Calculated properties

We ran PBEsol ΔSCF on r²SCAN+rVV10 geometries on an N atom (in C8H25MoN4; bonded to 2 C and Mo; one of 3 alike) of reacted Mo(NMe2)4 (turned into C8H25MoN4 (with H from the slab, on O)) on OH-terminated amorphous SiO₂ (4.1 OH nm⁻²) (adsorbed at an areal density of 0.69/nm²) (remark: its lab check passed, but had no case like this; one small patch, and a learned potential made the glass; the surface is metastable, as it has a lower form; other products may be lower) and found that its N 1s binding energy (referenced to the vacuum level of the adsorbate-free surface, calibrated to one measured line) is 403.14 eV.